Computed values

Compound & Symmetry & System & Method & Remark & 200 K lattice thermal conductivity [W/(m K)] & 400 K lattice thermal conductivity [W/(m K)] & 600 K lattice thermal conductivity [W/(m K)] \\
\hline
3C-SiC & F-43m & Ta on C's site, charge +1, Ta relaxed off the site, no free-carrier scattering, 1e20 defects/cm³ & r2SCAN + T-matrix and Boltzmann transport & this method missed its lab check on dopants that give free carriers; the defect's scattering is probably a little low; may not be converged in the phonon mesh & 157 & 112 & 88.6 \\